DFT results

Within PBEsol, Ga7Sn3 (space group C2/m) (remark: doubtful) is found to have a DOS within ~0.2 eV of E_F of 0.382 states/eV per atom.
Within HSE06, antiperovskite Ca3SnO is found to have a calculated band-gap energy of 0.39 eV.
Within SevenNet-0 (machine-learned potential), SrSiNb2O8 (space group C2/m) is found to have an enthalpy of formation of -2.66 eV/atom.
HfSc3Ga4Sb4 (space group I4mm) (fixed HfTi3Ga4Sb4 cell) was studied in HSE06, where its calculated band-gap energy equals 0.00 eV.
Within Stillinger-Weber (force field), ordered Hg0.5Zn0.5Se0.75Te0.25 (space group Pm) (remark: without LO-TO splitting) is found to have a highest optical phonon frequency at Γ of 304 cm⁻¹.
Ti2TaVC4 (space group P2/m) was studied in PBEsol, where its volume per atom equals 9.9 Å^3/atom.
Ruddlesden–Popper Sr3Ti2O7 (space group I4/mmm) (-0.8% biaxial strain in the (001) plane) was studied in PBEsol, where its energy relative to the unstrained structure equals 1.632 meV atom⁻¹ and its average in-plane normal stress (+ tensile, − compressive) equals -2.614 GPa.
Y3ScC2S2 (space group P3m1) was studied in PBEsol, where its enthalpy of formation equals -1.34 eV/atom.
CdGa4As4S (space group R3m) (fixed ZnGa4As4S cell) was studied in HLE17, where its calculated min. direct gap equals 0.921 eV.
YNiHgGe2 (space group I-4m2) (biaxial ε_∥ = +0.75%, (001) plane) was studied in MACE-MPA-0 (machine-learned potential), where its volume per atom equals 19.5 Å^3/atom.
SrCd2PtPb (space group I4mm) was studied in PBEsol, where its enthalpy of formation equals -0.38 eV/atom.
Rb2Pt3Te4 (space group Fmmm) was studied in r2SCAN, where its effective mass of electrons equals 0.49 m_0.
Within HSE06, TiAlO3 (space group R-3) (biaxial ε_∥ = +0.5%, (0001) plane) is found to have a magnetization M of 0.20 μB/atom.
Within HSE06, ZnHfO3 (space group R3c) is found to have a calculated min. direct gap of 5.423 eV and a hole conductivity effective mass (directional harmonic mean) of 2.441 m_0.
ScCdPd4 (space group F-43m) (fixed ScCdNi4 cell) was studied in HSE06 (remark: without LO-TO splitting), where its highest optical phonon frequency at Γ equals 501 cm⁻¹.
RbGaGeBr2Cl4 (space group C2) was studied in PBEsol (remark: doubtful: the cell and its end members may not have kept one structure), where its energy of mixing ΔE_mix (reference states: RbGaGeBr6 and RbGaGeCl6, both in space group P312) equals -0.660 meV atom⁻¹.